First-principles data

At the r2SCAN, from the optical spectrum level, FeB-type titanium monosilicide shows a Drude plasma frequency of 2.52 eV.
According to r2SCAN, from the optical spectrum, Ta₂VC₃ in C2/m has a Drude plasma frequency of 3.45 eV.
According to r2SCAN+rVV10, from the optical spectrum, Hg₃Bi₄Sb₂ in P1̄ has a Drude plasma frequency of 3.87 eV.
At the r2SCAN, from the optical spectrum level, Pd7Te in Fm-3m shows a Drude plasma frequency of 2.73 eV.
According to r2SCAN+rVV10, from the optical spectrum, SrLaTe₂ in P3̄m1 has a Drude plasma frequency of 2.62 eV.
At the r2SCAN, from the optical spectrum level, NbTeSe in P6₃mc shows a Drude plasma frequency of 2.70 eV.
According to r2SCAN, from the optical spectrum, Ti₅Mn₇ in P3̄m1 has a Drude plasma frequency of 2.78 eV.
According to PBEsol, from the optical spectrum, MgCuSn in F4̄3m (wavelength: 633, thickness: 10) has a Drude plasma frequency of 7.06 eV.
According to r2SCAN+rVV10, from the optical spectrum, Sr4Nb5O15 in C2/m has a Drude plasma frequency of 3.72 eV.
According to r2SCAN, from the optical spectrum, Ni₃Cu₅ in R3̄m has a Drude plasma frequency of 7.02 eV.